Simulation summary

Q: What does r2SCAN meta-GGA give for an O atom (bonded to 2 Ga and 1 Zn; 3.67 Å from the defect) at interstitial H (charge +1; as a hydroxyl; nearest metals Ga at 2.4 Å, Zn at 2.5 Å, Ga at 2.6 Å, Zn at 3.1 Å and Zn at 3.1 Å) in amorphous Ga-Zn oxide (Ga:Zn = 1:1) (remark: such values missed their lab check; a learned potential made the glass; includes a lasting rearrangement of the glass)?
A: The quadrupole coupling C_Q of ¹⁷O is 5.61 MHz and the field-gradient asymmetry η is 0.42.

Task: estimate the r2SCAN meta-GGA result for interstitial W in rhombohedral BaTiO3 (remark: the guest may have taken a host atom's site; this charge state isn't settled).
Answer: distance from the W atom to its nearest neighbour, O (charge +6) 1.83 Å, distance from the W atom to its nearest neighbour, O (charge +5) 1.84 Å, distance from the W atom to its nearest neighbour, O (charge +3) 1.88 Å and distance from the W atom to its nearest neighbour, O (charge +2) 1.89 Å

Task: estimate the RPBE//r2SCAN+rVV10 result for the reaction Co* + CF3COOH(g) → Co(CF3COO)* + H* (on O) at a top Co atom (originally bonded to 5 O) on adsorbate-free CoO(100) (1.42 nm² cell) (remark: not checked against measurements).
Answer: reaction energy of the ligand's uptake -0.27 eV

Task: estimate the ωB97M-V/SMD//B3LYP-D4 result for the H3PO4-facilitated rupture of the Si–N linkage SiF2-NH by H2O in a cyclic SiF2NH(SiH2NH)3 cluster model of silicon nitride under aqueous conditions (3 further explicit waters, etchant at 1 mol/L, associative path) (remark: this method missed its lab check).
Answer: Gibbs energy of the third intermediate relative to the separated reactants (adduct, 25 °C) 11.1 kJ/mol, Gibbs energy of the fourth transition state relative to the separated reactants (H transfer, 25 °C) 25.2 kJ/mol, Gibbs energy of the fourth intermediate relative to the separated reactants (adduct, 25 °C) -16.6 kJ/mol, Gibbs energy of the fifth intermediate relative to the separated reactants (adduct, 25 °C) -42.4 kJ/mol, Gibbs energy of the sixth intermediate relative to the separated reactants (adduct, 25 °C) 12.0 kJ/mol and Gibbs energy of the seventh transition state relative to the separated reactants (Si-O breaks, 25 °C) 37.9 kJ/mol

Q: What does RPBE-D3//r2SCAN+rVV10 give for XeF2 adsorbed on hydroxylated monoclinic HfO2(001), with 7.6 bridging OH per nm² (coverage 0.95 per nm², intact) (remark: not checked against measurements; at best metastable, as a reacted form is lower in r2SCAN+rVV10)?
A: The adsorption energy (negative if bound) is -0.52 eV.

Task: estimate the ωB97M-V//ωB97X-D3(BJ) result for the gas-phase protolysis MgCp2 + HCOOH → Mg(HCOO)Cp + CpH.
Answer: reaction enthalpy at 298 K -64.3 kJ/mol, Gibbs energy of reaction at 100 °C and 1 bar -74.9 kJ/mol, Gibbs energy of reaction at 200 °C and 1 bar -77.7 kJ/mol, Gibbs energy of reaction at 300 °C and 1 bar -80.4 kJ/mol and Gibbs energy of reaction at 400 °C and 1 bar -83.1 kJ/mol

Task: estimate the HSE06 hybrid DFT result for H interstitial in 1:1:4 (In:Ga:Zn) amorphous In-Ga-Zn oxide (156-atom sample no. 6, Fermi level at the conduction band minimum, against ½H2) (remark: a learned potential made the glass; not checked against measurements).
Answer: formation energy at the most stable site (charge -1, as a hydroxyl beside two trapped electrons) 0.38 eV

Task: estimate the HSE06 (partly with r2SCAN force constants) + T-matrix result for B substituting for O in c-In2O3 (charge +5, B relaxed off the site, like an interstitial beside a vacancy) (remark: not checked against measurements; the defect's scattering is probably a little low; a charged defect's resonance can depend on the cell's size).
Answer: lowest resonant phonon-scattering frequency (sharp or broad, from the scattering phase shifts) 2.2 THz